Computed values

compound & symmetry & system & experiment & theory & remark & result \\
\hline
hexagonal SeZn & - & - & density = 5.26 g/cm³ (wurtzite, 300 K), a = 3.98, c = 6.53 Å (wurtzite) & PBE+D3(BJ) & - & ρ 5.309 g/cm3; average nearest-neighbour interatomic distance 2.447 Å; a-axis lattice constant 3.987 Å; cell length c 6.560 Å; minimum Zn–neighbor distance d$_{min}$ 2.447 Å \\
monoclinic Ag$_3$Na$_3$Se$_4$Tl$_2$ & Cm & in the K$_2$Na$_3$Ag$_3$Se$_4$ lattice & - & RPBE & - & effective mass of electrons 0.54 m_e \\
Ge2SeTe & - & sheet, +1% biaxial strain in its plane & - & HSE06@PBE & - & calculated band gap 1.04 eV \\
SbVC2 & - & sheet & - & rev-vdW-DF2 & - & calculated minimum direct band gap 1.353 eV \\
KLi2F3 & Immm & at 4.5 GPa & - & PBE+D3(BJ) & - & effective mass of electrons 0.67 m_e \\
monoclinic ordered Ge$_{0.5}$Si$_{0.5}$O$_2$ & P2$_1$ & uniaxial strain ∥ [100]: +1.5%, transverse dimensions constant & - & DFT-PBEsol & - & strain energy 0.354 meV/atom; applied uniaxial stress (σ > 0 for tension) 0.781 GPa \\
orthorhombic Ag$_2$BaTe$_4$Zr & Cmm2 & - & - & DFT-r2SCAN & - & hole effective mass m$_h$* harmonically averaged over directions 0.583 m_e; Hill-averaged shear modulus G$_H$ 9.95 GPa; Hill Young's modulus E$_H$ 25.84 GPa; Voigt-Reuss-Hill Poisson ratio ν$_{VRH}$ 0.299; speed of sound (longitudinal, polycrystalline) 2.483 km/s \\
monoclinic ordered MoSe$_{1.25}$Te$_{0.75}$ & Pm & - & - & HSEsol & - & calculated minimum direct band gap 1.362 eV \\
tetragonal Cu$_5$NiTi$_4$ & P4/mmm & - & - & DFT-PBE & doubtful & mean density of states in a window of roughly ±0.2 eV centred on E$_F$ 0.907 states/eV per atom; largest local magnetic moment (spin contribution) 0.571 μ_B \\
hexagonal Mn$_2$PbSb & P$\bar{6}$m2 & (0001) plane strained biaxially by +1% & - & MS2 & - & mean density of states in a window of roughly ±0.2 eV centred on E$_F$ 0.424 states/eV per atom; average Fermi velocity 6.046 10⁵ m/s; spin polarisation in the vicinity of the Fermi level 2.50 %; largest local magnetic moment (spin contribution) 3.551 μ_B \\
monoclinic ordered Zr$_{0.5}$Hf$_{0.5}$O$_2$ & P2$_1$/c & -2.25% uniaxial deformation along [001] & - & DFT-PBEsol & - & longest Hf bond length in the first coordination shell 2.083 Å; mean lateral strain ε$_{lat}$ 0.812 % \\
monoclinic ordered Sb$_2$S$_{1.5}$Te$_{1.5}$ & C2/m & - & - & SevenNet-0+D3(BJ) (machine-learned potential) & - & volume per atom 28.2 A^3/atom \\